Computed values

| Formula | Space group | Theory | Result | lab value |
|---|---|---|---|---|
| BiScS2 | C2/c | r2SCAN+rVV10 | unscreened free-carrier plasma energy ħω_p 4.20 eV; smallest principal value of unscreened ħω_p 0.77 eV; lowest bulk plasmon energy 7.41 eV; solar absorptance of an opaque sample 55 %; VLT (10 nm film) 37 %; hyperbolic bandwidth 1.17 eV | - |
| S₈O | Pca2₁, orthorhombic | r2SCAN+rVV10 | zz component of the O electric-field-gradient tensor in its principal axis system 12.3 ×10²¹ V/m²; EFG asymmetry parameter η at the O site 0.17; O quadrupolar coupling constant CQ (absolute value) 7.59 MHz; highest nuclear quadrupole resonance frequency of oxygen 2.27 MHz | - |
| NbMnRu₂ | Fm3̄m, cubic | r²SCAN | elastic stiffness C11 330 GPa; elastic stiffness C12 172 GPa; elastic stiffness C44 112 GPa | - |
| Ca₂Zn₇In | P4̄m2, tetragonal | r²SCAN | zz component of the Ca electric-field-gradient tensor in its principal axis system 1.08 ×10²¹ V/m²; EFG asymmetry parameter η at the Ca site 0.22; Ca quadrupolar coupling constant CQ (absolute value) 1.07 MHz; highest nuclear quadrupole resonance frequency of calcium 0.227 MHz; zz component of the In electric-field-gradient tensor in its principal axis system -5.09 ×10²¹ V/m²; EFG asymmetry parameter η at the In site 0.00 | - |
| Ba₃Y₄O₉ | R32, rhombohedral | r²SCAN | average Ba Bader charge 1.53 e; average Y Bader charge 2.16 e; average O Bader charge -1.47 e | - |
| HgBrCl | P2₁/m, monoclinic | r2SCAN+rVV10 | E above hull 6 meV per atom; crystal binding energy relative to isolated atoms 1.87 eV/atom; density 5.88 g/cm^3; E_form (SOC) -0.681 eV/atom | HgBrCl (phase not stated): density 5.72 g/cm³ |
| YMoON₂ | P1, triclinic | r²SCAN | average Y Bader charge 2.15 e; average Mo Bader charge 2.19 e; average O Bader charge -1.35 e; average N Bader charge -1.49 e | - |
| Co2MnAl | Fm-3m | r²SCAN | volume per atom 11.3 Å³ per atom | - |
| Ca₃Zn₄Ge₂ | C2/m, monoclinic | r²SCAN | lightness in the CIE L*a*b* color space 81; CIE a* -1; b* value 6; chroma C* 6 | - |
| Ag₂HgSeBr₂ | Cmc2₁, orthorhombic | HSE | calculated band-gap energy 2.10 eV | - |
| Cu3GeS4 | I-42m | r²SCAN | Re εr at 633 nm wavelength 6.4; Im(ε) at 633 nm 1.2 | - |
| KLi₂OsBr₈ | P1̄, triclinic | r2SCAN+rVV10 | electron effective mass 18.00 m_e | - |
| PbSmInBr₆ | P3̄1c, trigonal | r2SCAN+rVV10 | energy separation between the two highest valence bands 0.00 eV | - |
| TlTi₂F₇ | Cmmm, orthorhombic | r2SCAN+U | 2p orbital population per F atom (occupied states) 5.6; band center ε_2p − E_VBM of occupied F states -5.61 eV | - |
| C₁₃H₁₁CuN₃O₆ | P1̄, triclinic | r2SCAN+rVV10 | average QTAIM atomic volume of Cu 10.7 Å3; average QTAIM atomic volume of C 9.0 Å3; average QTAIM atomic volume of O 16.1 Å3; average QTAIM atomic volume of N 12.8 Å3; average QTAIM atomic volume of H 4.8 Å3 | - |
| Ti7TaN8 | Fm-3m | r²SCAN | Re εr at 633 nm wavelength -12; Im(ε) at 633 nm 2.5 | - |
| SrAu3Ge | P4/nmm | r²SCAN | C_abs/V of a small sphere in water (400–700 nm) 24 μm²/μm³; C_abs/V of a small sphere in water (700–1350 nm) 6.3 μm²/μm³ | - |
| BaLaBiFeO6 | Cm | r2SCAN+U | net magnetization 0.41 Bohr magnetons per atom | - |
| PbHgTc₂O₈ | R3̄m, rhombohedral | r2SCAN shifted to the HSE06 gap | refractive index extrapolated to infinite wavelength 2.25; ion-clamped dielectric constant 5.05; RI at 589 nm 2.44; zero-frequency electronic birefringence Δn(0) 0.110; birefringence Δn at 589 nm 0.587; direct optical absorption onset E_onset at 1 μm⁻¹ 1.36 eV | - |
| Ba₂CeBiO₆ | R3̄, rhombohedral | r²SCAN | enthalpy of formation -2.68 eV/atom | - |
| Ca2Ni3RhGa4 | P-4m2 | r²SCAN | calculated band-gap energy 0.00 eV | - |
| Zr₂Rh₅As | Pbam, orthorhombic | r²SCAN | volume per atom 15.3 Å³ per atom | - |
| BaLa2CuO5 | I4cm | r2SCAN+U | VBM offset between the two spin channels 0.10 eV; onset of opposite-spin states above the bottom of the conduction band 2.20 eV | - |
| LuBiV₂O₈ | I4̄m2, tetragonal | r2SCAN shifted to the HSE06 gap with spin–orbit coupling | direct optical absorption onset E_onset at 1 μm⁻¹ 3.98 eV; calculated onset energy in excess of the band gap Eg 0.10 eV; direct optical absorption onset E_onset at 10 μm⁻¹ 4.12 eV; direct absorption coefficient at 589 nm 0.00 per μm; maximum theoretical PV efficiency for a 0.5-micrometer-thick absorber (direct absorption only) 0.0 % | - |